crystal	case	method	remark	result
o-Hf0.5Zr0.5O2 layer with TiN(111) contacts on both sides and a surplus of 5.6 O atoms per nm²	Ti atom (bonded to 2 N at 2.11 Å, 3 O at 2.15 to 2.25 Å and 1 Ti at 2.89 Å; 2.0 Å from the defect's centre; in the electrode's outer plane that the polarization points towards) at an N vacancy (1.1 Å into the electrode from the electrode's outer plane that the polarization points towards) in a stack	PBEsol ΔSCF on r²SCAN geometries	atoms' shifts narrowly missed their lab check; one small model of the interface; the oxide has a head-to-head domain wall	Ti 2p3/2 core-electron binding energy (CEBE) from the Fermi level, with one-line calibration to experiment 455.12 eV; Ti 2p binding energy shift with respect to the average peak position within the electrode without the defect -0.48 eV; titanium 2p chemical shift excluding final-state screening, referred to the average photoemission line inside the electrode when the defect is not present -0.29 eV; final-state shift ΔE_final(Ti 2p) from the defect-free electrode-interior average -0.19 eV
clean C54-TiSi2(001) slab	surface Ti atom (bonded to 8 Si, and to Cl of the adsorbate; 0.1 Å above the adsorbate-free surface's top heavy atom; one of 4 alike) beside reacted GeCl4 (split into Ge (on Si) and 4 × Cl (on Ti)), adsorbed at a surface density of 0.64 × 10¹⁴ per cm²	RPBE ΔSCF on r²SCAN+rVV10 geometries	its lab check passed, but had no case like this; the thin slab distorts; the surface is metastable, as it has a lower form; its calibration, in a metal, may not carry over; other products may be lower	EB(Ti 2p3/2) (EF = 0, calibrated to one experimental line) 454.21 eV
bare TiN (100) substrate	surface Ti atom (bonded to 5 N, and to C of the adsorbate; 0.1 Å above the adsorbate-free surface's top heavy atom) beside intact adsorbed CH3, adsorbed at a surface density of 0.86 × 10¹⁴ per cm²	r²SCAN ΔSCF on r²SCAN+rVV10 geometries	its lab check passed, but had no case like this; its calibration, in a metal, may not carry over	EB(Ti 2p3/2) (EF = 0, calibrated to one experimental line) 455.14 eV
anatase TiO2(001) hydroxylated to 4.7 terminal OH groups/nm²	surface Ti atom (bonded to 5 O, and to Cl of the adsorbate; 1.6 Å below the adsorbate-free surface's top heavy atom; one of 2 alike) beside intact adsorbed SiCl4, adsorbed at a surface density of 0.78 × 10¹⁴ per cm²	PBEsol ΔSCF on r²SCAN+rVV10 geometries	its lab check passed, but had no case like this; the real surface's full reconstruction is left out; its calibration, in a metal, may not carry over; less sure for a transition metal in a compound	Ti 2p3/2 core ionization energy (relative to the vacuum level of the surface with no adsorbate, calibrated using one experimental peak) 462.98 eV
TiN(001)/m-HfO2(010)/TiN(001) stack with 7.5 extra O atoms per nm²	Ti atom (bonded to 5 N at 2.06 to 2.14 Å and 1 O at 2.10 Å; bonded to the added O; 2.3 Å into the electrode from the electrode's outer plane) at interstitial O (0.3 Å into the electrode from the electrode's outer plane) in a stack	LAK ΔSCF on r²SCAN geometries	atoms' shifts narrowly missed their lab check; one small model of the interface; includes a wider rearrangement of the stack; atoms move off their sites	Ti 2p3/2 core-electron binding energy (CEBE) from the Fermi level, with one-line calibration to experiment 455.39 eV; Ti 2p binding energy shift with respect to the average peak position within the electrode without the defect 0.36 eV